compound, space group, case, functional, remark, result
rhombohedral V2Ta3C5, R-3m, "neutral tantalum-site vacancy (v_Ta) (site 1 of 2), supercell of 40 atoms", optB88-vdW, -, DOS near E_F (about ±0.4 eV) 0.365 states/eV per atom
rhombohedral Rh2BaSb(11-20) surface, R-3m, 6.7 Å thick film, HSE06, -, DOS near E_F (about ±0.2 eV) 0.313 states/eV per atom
orthorhombic Rh5IrWV, Amm2, -, MS-B86bl, -, atomic volume 14 Å³/atom
orthorhombic Cu3PtY3La, Pmm2, -, MACE-MPA-0 (machine-learned potential), -, bulk modulus B 62 GPa
rhombohedral In7P6As, R3m, "lead substitutional on indium (Pb_In) (site 2 of 7), site fraction 1/21", HSE06, -, computed energy separation between the highest filled and lowest empty states 0.000 eV
cubic SnInAg, F-43m, -, PBEsol, doubtful, DOS near E_F (about ±0.4 eV) 0.340 states/eV per atom
alpha-plumbic oxide, -, "lithium substitutional on lead (Li_Pb), site fraction 1/8", HSE06, doubtful: it includes the strain energy of another functional's geometry, substitution energy E_sub 3.8 eV
monoclinic Al5Cu7Zr, Cm, "neutral aluminum-site vacancy (V_Al) (next to 4 Al, 6 Cu and 2 Zr), supercell of 26 atoms", HSE06, -, DOS near E_F (about ±0.4 eV) 0.320 states/eV per atom
monoclinic ZrHf4S4Se6, Cm, -, optB88-vdW, -, directionally averaged hole effective mass (harmonic mean) 0.282 m0
WCr, Imma, "(001) surface, 17.0 Å film", LDA, -, DOS near E_F (about ±0.2 eV) 0.770 states/eV per atom
rhombohedral caesium calcium iodide(10-10) surface, R-3c, 5.0 Å thick film, PBEsol, -, surface energy per unit area 0.2 J/m^2
Sr2TeH2, I4/mmm, "(100) surface, 8.2 Å film", N12-SX, -, CBM depth below vacuum 1.4 eV
NbRh, Pmma, "(100) surface, 20.4 Å film", PBEsol, -, surface energy per unit area 2.5 J/m^2
tetragonal SnFr2I4(100) surface, I4/mmm, 9.2 Å thick film, r2SCAN+rVV10, -, ionisation energy 4.8 eV
tetragonal Al2YLa(110) surface, P4/mmm, 5.2 Å thick film, vdW-DF3-opt1, -, computed bandgap 0.0 eV
tetragonal Co2BaN2(101) surface, I4/mcm, 5.0 Å thick film, r2SCAN, -, average nearest-neighbour interatomic distance 1.957 angstrom; height difference between the highest and lowest nuclei in the film 2.996 angstrom; minimum nearest-neighbour distance 1.670 angstrom